DFT results

Compound	System	Method	Remark	Binding energy (positive if bound) relative to 2 separate atoms of interstitial H 8.5 Å into the Si (Fermi level at the VBM of Si) [eV]	Binding energy (positive if bound) relative to 2 separate atoms of interstitial H 8.5 Å into the Si (Fermi level at the CBM of Si) [eV]
a Si vacancy with added 2 H near the interface of Si3N4 on Si(001)	3.8 Å into the Si from interface 1	r²SCAN	one site in one model; the defect moves or rebonds away from this site; includes a wider rearrangement of the stack; not checked against measurements	3.16	3.72